## non-defective Si–O bond near the interface of amorphous SiO2 on the β-Ga2O3(-201) surface, 1.7 Å into the amorphous SiO2 from interface 1, total charge 0, reaction: Si-O + a free H atom → Si• + H-O
HISS results
remark: one path at one site in one model; the bonds that change differ from those named; an end point may not be fully relaxed; a higher saddle may be missing; more than one step, with one saddle converged; not checked against measurements
ETS − E(neutral site) − E(free H atom): 1.38 eV

## O vacancy near the interface of SiO2-on-Si(001) (structure model 3), 5.7 Å into the amorphous SiO2 from interface 1, total charge 0, reaction: Si-Si + a free H atom → Si• + H-Si, or a bridge of H
r2SCAN+rVV10 results
remark: one path at one site in one model; not checked against measurements
ETS − E(neutral site) − E(free H atom): -0.16 eV
EFS relative to neutral site + free H atom: -1.85 eV

## V_O near the SiO2/polar-face 4H-SiC interface (model 4), 5.1 Å into the amorphous SiO2 from interface 1, the Si face, (0001), of 4H-SiC against SiO2, total charge 0, reaction: Si-Si + a free H atom → Si• + H-Si, or a bridge of H
r²SCAN results
remark: one path at one site in one model; may include a change elsewhere in the stack; not checked against measurements
ETS − E(neutral site) − E(free H atom): -0.03 eV
EFS relative to neutral site + free H atom: -2.42 eV

## near-interface V_O, SiO2 on the polar faces of GaN, 6.1 Å into the amorphous SiO2 from interface 1, the Ga face, (0001), of GaN against SiO2, total charge 0, reaction: Si-Si + a free H atom → Si• + H-Si, or a bridge of H
RPBE results
remark: one path at one site in one model; a doubtful saddle; no saddle lies above both ends; not checked against measurements
ETS − E(neutral site) − E(free H atom): 0.19 eV